Q: What does Boltzmann equation in r²SCAN give for tetragonal FeAlN2 (No. 115) (temperature: 300) (remark: without scattering by spins)?
A: The lattice thermal conductivity (κ_xx + κ_yy + κ_zz)/3 at 300 K (r2SCAN, BTE) is 136.59 W/(m K), the lowest directional κ_L at 300 K (r2SCAN, phonon BTE) is 131.96 W/(m K) and the max/min LTC anisotropy at 300 K (DFT-r2SCAN + BTE) is 1.05.